Simulation summary

With HISS, we obtain for O vacancy decorated with 2 H atoms near the amorphous ZrO2/amorphous Al2O3 interface (d_int = 0.1 Å (in a-Al2O3, from interface #1)) (remark: one site in one model; a metastable level in HSE06; the same calculation in HSE06 missed its lab check) a thermodynamic transition level ε(+1/0) relative to the valence band maximum of amorphous ZrO2 of 3.18 eV.